First-principles data

Q: What does r²SCAN+D3(BJ) give for BeMg3SSeTe2 (Cm, no. 8) (remark: doubtful: it includes the strain energy of another functional's geometry)?
A: The ΔE_mix vs. Cm BeMg3SeTe3 and Cm BeMg3SeS3 is 88.94 meV/atom.

Q: What does HSE06 give for BeMg3S2SeTe (Cm, no. 8) (remark: doubtful: it includes the strain energy of another functional's geometry)?
A: The ΔE_mix vs. Cm BeMg3SeTe3 and Cm BeMg3SeS3 is -29.98 meV/atom.